Simulation summary

PBEsol (partly with r²SCAN force constants) + T-matrix and Boltzmann transport run on m-hafnia, Fe_i, charge +2, 2 unpaired electrons, no free-carrier scattering, 1e20 defects/cm³, averaged over directions (remark: the same calculation in r2SCAN missed its lab check on dopants that give free carriers; the defect's scattering is probably a little low; leaves out scattering by the defect's spin or reorientation; the host's anharmonic force constants fit less well than usual; sensitive to a small gap between the defect's levels) finished: LTC at 300 K with the defect modelled as massless and altering only the interatomic force constants = 11.1 W/m·K
HSE06 + one-dimensional multiphonon theory run on wurtzite GaN (space group P63mc), Ca on Ga's site next to a vacancy of Ga, net spin 2 μB at charge -2 and 1 μB at charge -3 (remark: one charge is never the lowest (negative U); the pair isn't bound at some charges; from an extrapolated curve; other routes probably dominate; such values missed their lab check badly, and real capture can be far faster) finished: hole capture cross-section σp at 300 K via direct multiphonon emission, defect charge q = -3 before capture = 1.4e-23 cm², hole capture cross-section σp at 150 K via direct multiphonon emission, defect charge q = -3 before capture = 6.4e-24 cm², hole capture cross-section σp at 450 K via direct multiphonon emission, defect charge q = -3 before capture = 6.8e-23 cm², direct multiphonon rate coefficient for hole capture at T = 300 K into the defect with initial charge q = -3 = 1.4e-16 cm³/s, Ea of the hole-capture cross-section σp(T) around 300 K (initial charge state q = -3) = 0.07 eV
r²SCAN run on monoclinic ZrO2 (space group P21/c), Sc on Zr's site next to a vacancy of O, charge -1, on the O site with 4 Zr at 2.15 to 2.27 Å (remark: such values missed their lab check, which had only other elements) finished: initial-state Zr 3d core-level binding-energy shift relative to the perfect crystal, averaged over 2 atoms 2.7 Å from the defect center = -0.65 eV, initial-state Zr 3d BE shift vs. pristine bulk (one atom, 3.1 Å from defect center) = -0.43 eV, initial-state Zr 3d BE shift vs. pristine bulk (one atom, 3.4 Å from defect center) = -0.25 eV
r²SCAN run on neodymium-doped HfO2 in the polar Pca2_1 phase, Nd on 6.25% of cation sites with compensating V_O on 1.56% of O sites, (001) film at 0% biaxial strain, one quasi-random Hf30Nd2O63 cell, uniform polarization reversal with oxygen crossing the cation planes, through Pbcm (remark: not checked against measurements) finished: barrier height for polarization switching = 168.5 meV per formula unit, E_reversed − E_initial (dopants fixed in place) = 5.1 meV per formula unit, Ps along c (ΔP/2) = 68.1 μC cm⁻²
r²SCAN+rVV10 run on amorphous SiO2 carrying 2.1 O-bound trimethylsilyl groups and 2.1 OH on each square nanometer, etch step (*O)3Si(OSi(CH3)3) + HCl(g) → (*O)3SiCl + Si(CH3)3(OH)(g) (HCl replacing OSi(CH3)3), at the Si that starts bonded to O at 1.59, O at 1.61, O at 1.65 and O at 1.65 Å, whose 1.59 Å bond breaks, 1.45 nm² cell (remark: one patch of a glass that a learned potential made; one site of one small amorphous model; the saddle covers only a later part of the step) finished: ΔZPE‡ (relative to the adsorbed state) = 0.05 eV, ZPE correction to the transition-state energy relative to the separated reactants = 0.11 eV
DD-PBE0 on HSE06 geometries run on α-aluminum oxide, Cl_O–Ga_Al complex, charge +2, spin 1/2, about C1 symmetry, nucleus: O with 3 Al at 1.87 to 2.04 Å and 1 Ga at 2.11 Å, 2.64 Å from the atom with the most spin (remark: the sign means little, as η is near 1) finished: ¹⁷O CQ = 2.00 MHz
r²SCAN on r²SCAN+rVV10 geometries run on a-SiO2 with OH:Si = 1:6 (Si36O75H6 cell), reaction Si-O + HBr → Si-Br + H-O of one molecule with one Si-O bond, at one 1.59 Å bond picked as typical, with the attacked Si bonded to 4 O, and the leaving O to 2 Si at an angle of 172° to the bond (remark: barely checked against measurements; the glass is a bond-switching model; probably about 0.2 eV too low, to judge by coupled cluster on molecules; the attacked bond doesn't fully break) finished: relative TS energy ΔETS (w.r.t. the gas-phase reactant and guest-free glass) = 1.94 eV, activation energy relative to the molecule's lowest-energy state next to the bond = 1.12 eV
harmonic transition-state theory on optB88-vdW//rev-vdW-DF2 run on the reaction SiH2Cl2* → SiHCl2* + H* on Ni/Si-terminated NiSi(111) precovered with 6.9 Cl per nm², 1.16 nm² cell (remark: the same calculation in rev-vdW-DF2 missed its lab check on clean surfaces' barriers; the layer rearranges into a higher form than its reference, and a lower one may exist) finished: log₁₀(k_−1/s⁻¹), reverse step, per site with θ = 1 for each reacting adsorbate, T = 300 °C = 9.0
r²SCAN+rVV10 run on AlN(10-10), with one NH2 on each top Al and one H on each top N, gain peak (mostly the antisymmetric deformation of CH3 bonded to N; the lower in wavenumber of 2 such) in the infrared difference spectrum (after less before, reacting groups only, field normal to the surface, 20 cm-1 line width) of the step N-H* + Hf(NMe2)4 → N-Hf(NMe2)3* + HNMe2, 0.9 nm² cell (remark: not checked against measurements; noisy force constants; the product may have lower forms) finished: integrated absorption intensity A gained per cell, as for one IR line of equal height = 4.8 km/mol
r²SCAN with a full core hole run on amorphous Ga2O3, O atom (neighbours Ga at 1.76 Å (which has 4 O), Ga at 1.78 Å (4 O)), defect-free, quenched sample 5, 1 eV broadening, energy scale calibrated to ZnO's measured peak (remark: not checked against measurements; a learned potential made the glass) finished: O K-edge absorption cross section at the 1st of 2 peaks = 0.95 Mb, O K-edge XANES peak height (absolute cross section, 2nd of 2 peaks) = 0.50 Mb
rev-vdW-DF2//r²SCAN+rVV10 run on (2×1)-reconstructed Si(100) surface with each dimer atom capped by a single H, etch step (*Si)2(*SiH)CF + HF(g) → (*Si)2CHF + *SiHF (HF breaking the C-Si dimer bond; C in place of the reacting Si atom), 1.18 nm² cell (remark: r2SCAN+rVV10 missed its lab check on barriers) finished: reaction barrier measured from the adsorbed initial state = 1.62 eV
transition-state theory on r²SCAN+rVV10 run on bare Cu(110), reaction AlMe3 → AlMe2* + Me* (dissociative adsorption), 1.08 nm² cell (remark: this method missed its lab check on barriers) finished: log10 k_ads→TS (k in s⁻¹) at 100 °C = 11.2, log10 k_ads→TS (k in s⁻¹) at 200 °C = 11.6, log10 k_ads→TS (k in s⁻¹) at 300 °C = 11.8, log10 k_ads→TS (k in s⁻¹) at 400 °C = 11.9
G0W0@ωB97X-D3(BJ)//ωB97X-D3(BJ) run on gaseous ZrBr3, name: zirconium tribromide (remark: not checked against measurements) finished: binding energy of occupied level 1 counted down from the HOMO, degenerate levels counted once = 8.1 eV, binding energy of occupied level 2 counted down from the HOMO, degenerate levels counted once = 11.0 eV, binding energy of occupied level 3 counted down from the HOMO, degenerate levels counted once = 11.5 eV, binding energy of occupied level 4 counted down from the HOMO, degenerate levels counted once = 12.3 eV, binding energy of occupied level 5 counted down from the HOMO, degenerate levels counted once = 12.8 eV, binding energy of occupied level 6 counted down from the HOMO, degenerate levels counted once = 23.8 eV
GGA-PBEsol run on Ru (space group P63/mmc), ordered alloy with Se on 1 of 16 Ru sites, neutral Ru15Se cell of symmetry Pm, in tension along [0001], other stresses relaxed (remark: the cell distorts with no load, and only one orientation of that was followed) finished: true stress σ at a tensile strain of 1% = 4.24 GPa, true stress σ at a tensile strain of 2.5% = 10.5 GPa, true stress σ at a tensile strain of 5% = 20.0 GPa, true stress σ at a tensile strain of 7.5% = 27.3 GPa, true stress σ at a tensile strain of 8.8% = 29.8 GPa, true stress σ at a tensile strain of 10% = 31.4 GPa
r²SCAN+rVV10 run on short-circuited RhAl(001)/Ga0.67Sc0.33N(0001)/RhAl(001) capacitor with a wurtzite film and Rh-terminated electrodes, 8 cation planes thick, ordered alloy with zigzag chains of the rarer cation, CsCl-type RhAl strained to fit the film, abrupt single-domain model (remark: not checked against measurements) finished: polarisation along the film normal at mid-thickness as a proportion of its bulk value = 98 %
r²SCAN run on amorphous Ga-Zn-O with Ga:Zn = 1:1, Zn atom (bonded to 4 O; 3.20 Å from the defect) at interstitial H (charge -1; as H on metal; nearest metals Zn at 1.6 Å, Zn at 1.8 Å, Ga at 2.9 Å, Zn at 3.2 Å and Zn at 3.3 Å) (remark: such values missed their lab check; a learned potential made the glass; usually not the lowest form at this charge) finished: ⁶⁷Zn quadrupolar coupling constant C_Q = 17.9 MHz, EFG asymmetry parameter η = 0.53